Calculated properties

Q: What does transition-state theory on ωB97M-V//r2SCAN+rVV10 give for the ligand transfer F* + BF2Cl → Cl* + BF3, which hands Cl to a top Si atom (originally bonded to 3 O and 1 F) on α-cristobalite SiO2(101) with 4.9 F atoms per nm² (1.63 nm² cell) (remark: r2SCAN+rVV10 missed its lab check on barriers)?
A: The log10 of the reaction rate per free site (s⁻¹) from the gas at 1 Torr and 150 °C is -12.0, the log10 of the reaction rate per free site (s⁻¹) from the gas at 1 Torr and 250 °C is -9.6, the log10 of the reaction rate per free site (s⁻¹) from the gas at 1 Torr and 350 °C is -7.9, the common logarithm of the elementary-step rate constant in s⁻¹ at 150 °C, referenced to the adsorbed state is -4.4, the common logarithm of the elementary-step rate constant in s⁻¹ at 250 °C, referenced to the adsorbed state is -1.4 and the common logarithm of the elementary-step rate constant in s⁻¹ at 350 °C, referenced to the adsorbed state is 0.6.